DFT results

At the r2SCAN meta-GGA level, Ba₄LaBi₃O₁₂ (Im3̄m, #229) shows a N(E_F) with SOC of 0.18 per eV per atom. At the r2SCAN meta-GGA level, LaYAu₂Si₂ (P3̄m1, #164) shows a N(E_F) with SOC of 0.38 per eV per atom. At the r2SCAN meta-GGA level, PtAg2Au5 (Pbam) shows a N(E_F) with SOC of 0.30 per eV per atom. At the r2SCAN meta-GGA level, Nb₂Au₂Al (Cmmm, #65) shows a N(E_F) with SOC of 0.68 per eV per atom. According to r2SCAN meta-GGA, CaY₂Au₆ (P6/mmm, #191) has a N(E_F) with SOC of 0.57 per eV per atom. At the r2SCAN+rVV10 level, uranium monobismuthide (R3̄m, #166) shows a N(E_F) with SOC of 0.24 per eV per atom. At the r2SCAN meta-GGA level, CuAu6 (R-3m) shows a N(E_F) with SOC of 0.28 per eV per atom. At the r2SCAN meta-GGA level, BaPa₄O₁₀ (R3̄m, #166) shows a N(E_F) with SOC of 0.50 per eV per atom. According to r2SCAN meta-GGA, Pd3SnSb (Cm) has a N(E_F) with SOC of 0.36 per eV per atom. At the r2SCAN+rVV10 level, Sr2AgAu4Sb3 (P-4m2) shows a N(E_F) with SOC of 0.33 per eV per atom. According to r2SCAN meta-GGA, V₃PtN (Pmmm, #47) has a N(E_F) with SOC of 0.50 per eV per atom and a cohesive energy with SOC of 5.61 eV/atom. According to r2SCAN meta-GGA, Hf4Fe5Al (P4/mmm) has a N(E_F) with SOC of 0.29 per eV per atom and a cohesive energy with SOC of 5.22 eV/atom. At the r2SCAN meta-GGA level, UAm₂N₄ (Pbam, #55) shows a N(E_F) with SOC of 0.95 per eV per atom. At the r2SCAN meta-GGA level, Sr7Sn3O2 (Cmmm) shows a N(E_F) with SOC of 0.33 per eV per atom. At the r2SCAN meta-GGA level, Rb7Au5H2 (Immm) shows a N(E_F) with SOC of 0.32 per eV per atom. At the r2SCAN meta-GGA level, Y₂Pt₆Al (C2/m, #12) shows a N(E_F) with SOC of 0.45 per eV per atom and a cohesive energy with SOC of 5.85 eV/atom. At the r2SCAN meta-GGA level, FeNiIr₄Ga₂ (P4/mmm, #123) shows a N(E_F) with SOC of 0.60 per eV per atom. At the r2SCAN meta-GGA level, Ba₆Ga₂Bi (Immm, #71) shows a N(E_F) with SOC of 0.39 per eV per atom. According to r2SCAN meta-GGA, Hf₃V₄P₄ (Immm, #71) has a N(E_F) with SOC of 0.58 per eV per atom and a cohesive energy with SOC of 5.61 eV/atom. At the r2SCAN meta-GGA level, BaCu2GaSn (P4/nmm) shows a N(E_F) with SOC of 0.49 per eV per atom. According to r2SCAN meta-GGA, La3IrPd2 (Cmmm) has a N(E_F) with SOC of 0.55 per eV per atom. At the r2SCAN meta-GGA level, Sr₄Cu₂Au₅ (P2/m, #10) shows a N(E_F) with SOC of 0.31 per eV per atom. According to r2SCAN meta-GGA, WNi2Pd6 (C2/m) has a N(E_F) with SOC of 0.89 per eV per atom. At the r2SCAN meta-GGA level, Pa₄OsRh₃ (Pmm2, #25) shows a N(E_F) with SOC of 1.16 per eV per atom.